First-principles data

According to HSE12s, the neutral point defect V_Au (4-fold site) in Zn₄Au₃MgBa₂ [P4̄m2, #115] (supercell of 30 atoms) has a N(E) within ~0.4 eV of E_F of 0.494 states/eV per atom.
According to DFT (r2SCAN), the point defect Cu_Al (11-fold site) in δ-Al₃Pd₂ [P3̄m1, #164] (11.1% Cu doping) has a unit-cell edge length a of 4.191 angstrom, a cell length c of 5.186 angstrom, a mean distance between the dopant and its 11 nearest neighbours of 2.766 angstrom and a relative change in volume per atom of -0.766 %.